t-ZrO2:Y (P42/nmc) with 6.25% Y on the cation sublattice and 1.56% charge-compensating V_O on the O sublattice, polar-phase (001) in-plane lattice, ε∥ = -1%, this phase in its lowest-energy epitaxial orientation, single quasirandom Zr30Y2O63 supercell | r²SCAN+rVV10 | mean Born dynamical charge of Y 4.00 e | mean Born dynamical charge of Zr 5.41 e | mean Born dynamical charge of O -2.71 e